{"formula": "AuCsTe2Zn", "sg": "Cmme", "xc": "DSH", "calculated band gap [eV]": 2.84}